Ag8SiS6 [Pna21] / r2SCAN / Si-site V$_{zz}$: 0.59 ×10²¹ V/m² / η$_{Q}$(Si): 0.51
Rb$_{2}$PbO$_{6}$H$_{6}$ [R-3, no. 148] / r2SCAN / O-site V$_{zz}$: -11.2 ×10²¹ V/m² / η$_{Q}$(O): 0.86 / O quadrupolar coupling magnitude: 6.96 MHz / highest zero-field quadrupole resonance frequency of the O nuclei: 1.88 MHz / H-site V$_{zz}$: 3.70 ×10²¹ V/m² / η$_{Q}$(H): 0.05